First-principles data

When the etch step (*N)2SiF2 + HF(g) → (*N)SiF3 + *NH (HF breaking the Si-N back bond, with a neighbouring group of the surface as the proton's relay; once the site has reacted with 1 HF) on non-crystalline Si3N4 with surface concentrations [NH2] = 4.3 nm⁻² and [NH] = 4.3 nm⁻² (reacting Si: initial d(Si-F) = 1.59, 1.60 Å, d(Si-N) = 1.72, 1.73 Å, 1.73 Å bond broken, 1.16 nm² supercell) is calculated with RPBE//r2SCAN+rVV10 (remark: r2SCAN+rVV10 missed its lab check on barriers; its edge-sharing tetrahedra may be unusually reactive; one patch of a glass that a learned potential made; one site of one small amorphous model; the surface is metastable, as it has a lower form), the activation barrier relative to the adsorbed reactants is 0.85 eV, the E_TS (relative to separated reactants) is 0.45 eV and the E_a (reverse) is 1.56 eV.

When the etch step (*O)2SiCl2 + HCl(g) + H2O(g) → (*O)SiCl3 + *OH + H2O(g) (HCl breaking the Si-O back bond, with H2O as the proton's relay; once the site has reacted with 1 HCl) on chlorine-covered α-cristobalite SiO2(101) at 4.9 Cl atoms/nm² (1.63 nm² surface cell) is calculated with HSE06-D3(BJ)//r2SCAN+rVV10 with a CCSD(T) cluster correction (remark: r2SCAN+rVV10 missed its lab check on barriers), the activation barrier relative to the adsorbed reactants is 1.84 eV, the E_TS (relative to separated reactants) is 1.33 eV, the E_a,rev (from adsorbed products) is 0.90 eV and the effective activation energy E_a,eff (largest rise from any state to any subsequent state, desorption included) is 1.84 eV.